Calculated properties

## hexagonal PdNiGe (#189)
r2SCAN results
remark: doubtful
density of states within about 0.4 eV of the Fermi energy: 0.386 states/eV per atom

## trigonal GeSi8C3 (#156), neutral Va_Si center (site 8 of 8), calculated in a cell of 36 atoms
SCAN results
density of states within about 0.4 eV of the Fermi energy: 0.176 states/eV per atom

## tetragonal Pd2GdP2 (#139)
PBE results
density of states within about 0.4 eV of the Fermi energy: 0.551 states/eV per atom
spin polarisation of the electronic states near the Fermi level: -41.52 %
largest single-site spin moment (m_max): 6.893 μB

## hexagonal Ga2Sr (#191)
vdW-DF2 results
density of states within about 0.4 eV of the Fermi energy: 0.430 states/eV per atom

## rhombohedral PdCo3GeSi3 (#146), Sb_Ge center, 1 of 4 replaced
PBEsol results
density of states within about 0.4 eV of the Fermi energy: 0.406 states/eV per atom

## cubic Co2Ta (#227), Fe_Co center, 1 of 16 replaced
PBE results
density of states within about 0.4 eV of the Fermi energy: 1.355 states/eV per atom
spin polarisation of the electronic states near the Fermi level: -13.12 %
largest single-site spin moment (m_max): 1.663 μB

## cubic Ge (#206), B_Ge center, 1 of 32 replaced
PBE results
density of states within about 0.4 eV of the Fermi energy: 0.193 states/eV per atom

## orthorhombic InTi (#74)
PBEsol results
density of states within about 0.4 eV of the Fermi energy: 0.851 states/eV per atom
orientationally averaged unscreened plasma frequency: 2.948 eV
direction-averaged resistivity scaling figure of merit (ρ_0λ): 19.05 10⁻¹⁶ Ω m²

## monoclinic Zn4Mg3LiCa2Ba2 (#6)
PBE results
density of states within about 0.4 eV of the Fermi energy: 0.650 states/eV per atom
E_mix (ref. BaCaMg2Zn2 and BaCaLi2Zn2, both Amm2): 0.512 meV per atom

## TiPtSi2 (Pm)
r2SCAN results
density of states within about 0.4 eV of the Fermi energy: 0.506 states/eV per atom

## Hf (Fm-3m), neutral H interstitial, 27-atom cell
LDA (VWN) results
density of states within about 0.4 eV of the Fermi energy: 1.368 states/eV per atom

## Hf3TiC4 (Cmmm), Zr substituting for Ti, 1 in 4
PBEsol results
density of states within about 0.4 eV of the Fermi energy: 0.153 states/eV per atom